With r2SCAN+rVV10, we obtain for Bi substituting for Si (site 2 of 5) in Sn2Si5 (space group C2/m) (1 in 30) (remark: doubtful) a net spin magnetization integrated over the cell of 0.250 μ_B and a maximum local spin moment of 0.028 μ_B.